Computed values

According to PET-OMat-S (machine-learned potential), Cu₂ZnSiSe₄ in #82 has a cell volume per atom of 21.8 Å³/atom. According to PBE0@PBE, ordered Ca₀.₅Ba₀.₅ZrO₃ in #99 has a calculated E_g (direct) of 6.001 eV. At the MACE-MPA-0 (machine-learned potential) level, Co₃Pd in #12 shows a shear modulus (VRH average) of 93.05 GPa, a Young's modulus E in the Hill approximation of 238.4 GPa, a Poisson's ratio (Hill) of 0.281, a longitudinal acoustic velocity (polycrystalline average) of 5.633 km s⁻¹, a polycrystalline shear wave velocity of 3.109 km s⁻¹ and a Debye temperature Θ_D from the average sound velocity of 447.9 K. At the MACE-MPA-0 (machine-learned potential) level, ordered MgS₀.₂₅Se₀.₂₅Te₀.₅ in #111 shows a cell volume per atom of 29.6 Å³/atom. According to DFT (PBEsol), ScTaNb₂Mn₂ in #44 (pressurized to 5 GPa) has a lattice constant a of 5.059 Å, a unit-cell parameter b of 5.348 Å, a c-axis length of 6.859 Å, a density of 9.336 g/cm^3, an average nearest-neighbor distance of 2.605 Å and a shortest Ta–X distance (X in the first shell) of 2.774 Å. At the DFT (PBEsol) level, AuNiO₂ in #194 (uniaxial strain ∥ [1-100]: -3%) shows a lattice constant a of 2.869 Å, a c-axis length of 12.12 Å, a density of 10.82 g/cm^3, an average nearest-neighbor distance of 1.945 Å, a shortest Au–X distance (X in the first shell) of 2.054 Å and a maximum distance from Au to its first-shell neighbors of 2.054 Å. According to DFT (r2SCAN), SrTe₂ in #140 has a cell volume per atom of 35.3 Å³/atom. According to GFN1-xTB (tight binding), ordered Si₀.₅Ge₀.₃₇₅Sn₀.₁₂₅ in #8 (uniaxial strain ∥ [010]: +0.8%) has an E(ε) − E(0) of 0.491 meV/atom and a stress along the uniaxial loading direction (positive for tension) of 0.781 GPa.